compound, symmetry, system, functional, formation energy [eV]
AlTaO4, C2/m, "neutral V_O center, under oxygen-rich conditions", r²SCAN, 6.44
In3AsSe3, R3m, "neutral Se vacancy, Se-rich", r2SCANh, 2.69
BaYAgSe3, Cmcm, "neutral V_Se center, under selenium-rich conditions", HSE06, 2.76
Zr3SnO8, Cmmm, "neutral V_Zr center, under zirconium-rich conditions", r²SCAN, 16.32
SmBiS3, Pnma, "neutral V_S center, under sulfur-rich conditions", r2SCAN+rVV10, 2.68
Pt3Cd2Ga, R-3m, "neutral V_Pt center, under platinum-rich conditions", r²SCAN, 1.61
In2HfS3, P2_1/m, "neutral V_In center, under indium-rich conditions", r2SCAN+rVV10, 0.56
MnVO4, Imma, "neutral Vac_Mn center, under manganese-rich conditions", r2SCAN+U, 7.31
PbTb2Te4, P2/m, "neutral Te vacancy, Te-rich", r2SCAN+rVV10, 3.26
Cu4ZrS4, I-42m, "neutral V_Cu center, under copper-rich conditions", r²SCAN, -0.17
full-Heusler Co2FeGe, -, "neutral V_Co center, under cobalt-rich conditions", r²SCAN, 0.74
Cu2CdGeTe2Se2, C2, "neutral V_Se center, under selenium-rich conditions", r2SCAN+rVV10, 2.20
Ba2HfO4, I4/mmm, "neutral V_O center, under oxygen-rich conditions", PBE0, 6.35
Mg3ZnO4, Cm, "neutral V_O center, under oxygen-rich conditions", r²SCAN, 5.21
beta-CdUO4, -, "neutral V_O center, under oxygen-rich conditions", r²SCAN, 3.74
Bi3Al5O12, Ia-3d, "neutral V_O center, under oxygen-rich conditions", PBE0, 5.36
Tb4Rh7Sb6, Im-3m, "neutral Sb vacancy, Sb-rich", r2SCAN+rVV10, 2.25
NaSr2Pd, C2/m, "neutral V_Sr center, under strontium-rich conditions", r²SCAN, 1.44
Ba2HfS4, I4/mmm, "neutral V_S center, under sulfur-rich conditions", r2SCAN+rVV10, 2.53
Cu2CdSnSe2S2, C2, "neutral Cu vacancy, Cu-rich", r²SCAN, 0.48
Sc3SbTe2, R-3m, "neutral Sc vacancy, Sc-rich", r2SCAN+rVV10, 0.78
Pb2SeS, R-3m, "neutral V_Pb center, under lead-rich conditions", r2SCAN+rVV10, 1.97
ScAsS, P4/nmm, "neutral V_As center, under arsenic-rich conditions", r2SCAN+rVV10, 0.12
Rb2Cd2O3, P2_1/c, "neutral V_Cd center, under cadmium-rich conditions", r²SCAN, 4.26